Formula, Case, Functional, Remark, Shortest bond length Si-Ge [Å], Longest bond length Si-Ge [Å], Bond length Si-O (to the adsorbate) [Å], Bond length Si-Ru (to the adsorbate) [Å]
buckled-dimer Si0.5Ge0.5(100)p(2×2) surface without adsorbates, "surface Si atom (bonded to 2 Ge, and to O and Ru of the adsorbate; 0.1 Å below the adsorbate-free surface's top heavy atom) beside reacted RuO4 (split into ORu (on Ge and Si), 2 × O (on Ge and Si) and O (on Si)), coverage 0.82 per nm²", r²SCAN+rVV10, one random arrangement of the alloy; other products may be lower, 2.60, 2.66, 1.66, 2.23